VNiZn in #44 / PBEsol / density 8.063 g/cc / average nearest-neighbour interatomic distance 2.501 angstrom / lattice parameter along the a axis 2.517 angstrom / cell parameter along the b axis 3.791 angstrom / cell length c 7.555 angstrom / average distance from the Zn site to its 12 nearest neighbors 2.571 angstrom
SrTi2ZrO6 in R32 / PBE / density 5.154 g/cc / average nearest-neighbour interatomic distance 2.037 angstrom / lattice parameter along the a axis 5.572 angstrom / cell length c 13.32 angstrom / average distance from the Zr site to its 3 nearest neighbors 2.057 angstrom